compound & space group & case & theory & remark & ΔHf [eV/atom] \\
\hline
HfZr5N6 & Cm & - & DFT-r2SCAN & doubtful: it includes the strain energy of another functional's geometry & -1.95 \\
Ca2RuNbO6 & I4/m & - & DFT-PBE & - & -2.39 \\
SbInSe2Te & R3m & - & DFT (LDA) & - & -0.28 \\
Co4GeSn & P-6m2 & - & MACE-MPA-0 (machine-learned potential) & - & 0.05 \\
BaPbZr2O6 & Amm2 & - & DFT-PBEsol & - & -2.98 \\
CrMn3Ge4 & R3 & - & PET-OMat-S (machine-learned potential) & - & -0.12 \\
ordered W0.5Mo0.5S2 & P-6m2 & - & DFT-PBE & doubtful: it includes the strain energy of another functional's geometry & -0.85 \\
ordered InSe0.5S0.5 & P-6m2 & - & r2SCAN+rVV10 & doubtful: it includes the strain energy of another functional's geometry & -0.69 \\
Ge3C & P-4m2 & - & r2SCAN+D3(BJ) & doubtful: it includes the strain energy of another functional's geometry & 0.52 \\
Ga2SbF & R-3m & - & DFT-PBEsol & - & -0.64 \\
BaPr2Mn3O9 & C2/m & - & PBE+U & - & -2.78 \\
Hg3SeTe2 & P3m1 & - & PBE+D3(BJ) & - & -0.10 \\
BiFeO3 & R3m & - & revTPSS & - & -1.23 \\
Y3Sc2GaN6 & Cm & - & DFT-PBE & doubtful: it includes the strain energy of another functional's geometry & -1.41 \\
BaSrTi2O6 & Pmm2 & - & SevenNet-0 (machine-learned potential) & - & -3.16 \\
SrAgSeF & P4/nmm & - & PET-MAD-S 1.6 (machine-learned potential) & - & -2.28 \\
GaSb4As5 & Cm & - & DFT-PBEsol & - & 0.06 \\
PbHgSTe & P3m1 & - & DFT-PBE & - & -0.15 \\
AgBC & P63/mmc & - & BLYP & doubtful: it relaxed to a cell whose proportions differ from the given one's by over 8% & 0.24 \\
HgCdSTe & P3m1 & - & DFT-PBEsol & - & -0.29 \\
ScInSiGeO7 & C2 & C2 order with 100% unlike pairs & LAK & doubtful: it includes the strain energy of another functional's geometry & -2.74 \\
ordered Hf0.25Ti0.75 & P-6m2 & - & DFT-r2SCAN & - & 0.04 \\
ordered In0.75Al0.25P0.75As0.25 & Pmmm & - & PET-MAD-S 1.6 (machine-learned potential) & - & -0.14 \\
ordered Sc0.25Ga0.25Al0.5N & P2/m & - & DFT-PBE & doubtful: it includes the strain energy of another functional's geometry & -1.00 \\
CaSm & R-3m & - & DFT-PBE & - & 0.02 \\
TiVCN & R3m & - & PW91 & doubtful: it includes the strain energy of another functional's geometry & -1.07 \\
Zr2Nb3N5 & P-6m2 & - & DFT (LDA) & - & -1.65 \\
ordered Si0.5Ge2.5P4 & Pm & - & DFT-PBE & - & 0.19 \\
InNbP2Cl2 & P2/m & - & PBE+D3(BJ) & - & -0.30 \\
TlInSSe & R3m & - & DFT-PBEsol & - & -0.51 \\
YCd2Si2 & P-3m1 & - & PET-OMat-S (machine-learned potential) & - & -0.18 \\
BaZr2O5 & C2/m & - & DFT-PBE & - & -3.28 \\